Calculated properties

Formula & Case & Method & Remark & O–Rh bond length to the surface [angstrom] & Vertical offset Δz from the highest non-H atom of the pre-adsorption surface [angstrom] \\
\hline
Rh(111) (clean surface) & O atom (bonded to 3 Rh of the surface) of the adsorbed product of the step OH* → O* + H* (earlier: OH is adsorbed alone), surface concentration Γ = 1.01 nm⁻² & r2SCAN+rVV10 & the product may have lower forms & 1.98 & 1.3 \\